Computed values

Cl on O's site in amorphous InGaZnO4 of low density (5.53 g/cm³), at an O site originally bonded to Ga at 1.87 Å, In at 2.11 Å, In at 2.24 Å, In at 2.42 Å, Fermi level at the conduction band minimum, against ½Cl2 and ½O2 by r2SCAN (remark: a learned potential made the glass; not checked against measurements; one site in one model) => formation energy of the defect in the -1 charge state 3.66 eV
4H-carborundum, substitutional N impurity at the C site next to a substitutional O impurity at the C site (NC–OC), 4H, charge state 0, S = 1/2, hexagonal and quasi-cubic C sites, approximately Cs symmetry by PBEsol on HSE06 geometries (remark: this charge is never the stable one) => total spin population on the C atoms 0.19 electrons, total spin population on the N atoms 0.07 electrons, total spin population on the O atoms 0.08 electrons, total spin population on the Si atoms 0.66 electrons
α-cristobalite SiO₂ cut along the (101) plane and hydroxylated to 4.9 Q³ Si–OH groups per nm², etch step (*O)3SiF + COF2(g) → (*O)2SiF2 + *OCOF (COF2 breaking the Si-O back bond), 1.63 nm² supercell by r2SCAN+rVV10 => ZPE correction to Ea (adsorbed state → TS) -0.03 eV, zero-point energy difference, transition state minus isolated reactants 0.00 eV, ΔZPE for reactant adsorption 0.03 eV, ΔZPE of reaction, from isolated reactants to product 0.05 eV
Al_Zn-H complex near the a-Al₂O₃/a-InGaZn₄O₇ interface, 0.1 Å into the a-InGaZn₄O₇ from interface 1 by TASK (remark: one site in one model; shallow levels aren't counted; the passivant doesn't stay bonded at the defect; its depth differs with its charge) => Fermi-level-independent charge state in the band gap of amorphous InGaZn₄O₇ 2 e